According to ωB97X-D3(BJ), the gas-phase oxidative addition RhH(PF3)3 + SiH4 → RhH2(SiH3)(PF3)3 has a Hirshfeld charge on the Rh in the first reactant of -0.06 e, a Si-H distance (reacting bond in the second reactant) of 1.48 Å, a Si-H Mayer bond order (reacting bond in the second reactant) of 0.96 and a Hirshfeld charge on the Si in the second reactant of 0.29 e.
At the ωB97X-D3(BJ) level, the gas-phase oxidative addition Rh(EtCp)(CO) + SiH2Cl2 → RhH(SiHCl2)(EtCp)(CO) shows a Hirshfeld charge on the Rh in the first reactant of 0.21 e, a Si-H distance (reacting bond in the second reactant) of 1.47 Å, a Si-H Mayer bond order (reacting bond in the second reactant) of 0.94 and a Hirshfeld charge on the Si in the second reactant of 0.35 e.